monoclinic CdK2S4Sn (C2, no. 5), +1.6% uniaxial strain along [010] / SevenNet-l3i5 (machine-learned potential) / volume: 30 Å³ per atom